First-principles data

SiCl$_{4}$ adsorption on Ru/Si-terminated CsCl-type RuSi(110) by rev-vdW-DF2 (remark: this method missed its lab check) → adsorption energy ΔE$_{ads}$ (exothermic negative) -0.42 eV, ΔE$_{f}$ (vs. HCl(g), SiH$_{4}$(g), H$_{2}$(g)) -3.57 eV
Pt(MeCp)Me3 adsorbed on bare anatase TiO2(101), 0.86 intact molecules per nm² by rev-vdW-DF2//r²SCAN+rVV10 (remark: not checked against measurements) → adsorbate binding energy E$_{b}$ (more negative = stronger binding) -0.67 eV